Simulation summary

With HISS, we obtain for substitutional arsenic on the sulfur site (site 7 of 7) in W<sub>3</sub>SnS<sub>7</sub>Se (P3m1, no. 156) (substitution level 1/21) an average DOS within approximately ±0.4 eV of the Fermi level of 0.096 states/eV per atom.
With PET-OMat-S (machine-learned potential), we obtain for Nb<sub>8</sub>Cu (Fmmm, no. 69) a cell volume per atom of 17.8 A^3/atom.
With HSE06, we obtain for ordered AgAl<sub>0.5</sub>Ga<sub>0.5</sub>Se<sub>2</sub> (Pc, no. 7) a cell volume per atom of 25.0 A^3/atom.
Calculations on V<sub>2</sub>Ni<sub>3</sub>PtSi<sub>6</sub> (Fmm2, no. 42) with r2SCAN yield an average DOS within approximately ±0.4 eV of the Fermi level of 0.479 states/eV per atom, a spin polarization near the Fermi level of 48.01 % and a maximum site-projected spin moment of 0.885 μB.
With HSEsol, we obtain for a neutral missing oxygen atom (site 2 of 3) in Ba<sub>3</sub>Rh<sub>2</sub>O<sub>7</sub> (I4/mmm, no. 139) (24-atom supercell) a net spin magnetic moment per cell of 4.011 μB and a maximum site-projected spin moment of 1.097 μB.
Calculations on Co<sub>3</sub>Ni(1 1 1) (Pm-3m, no. 221) (4.0-Å-thick slab) with HSE06 (remark: doubtful: the cells may be in different spin or electronic states, so their differences needn't come from the stated change) yield a workfunction of 4.40 eV.
With PET-OMat-S (machine-learned potential), we obtain for Y<sub>6</sub>Au<sub>5</sub>Sn(0 1 0) (Cmmm, no. 65) (7.6-Å-thick slab) a surface energy per unit area of 0.90 J/m².
With HSE06, we obtain for a substitutional calcium impurity at the scandium site (CaSc) in K2ScRuO6 (Fm-3m) (1-in-4 replacement) (remark: doubtful: it includes the strain energy of another functional's geometry) a substitution energy E<sub>sub</sub> of 3.35 eV.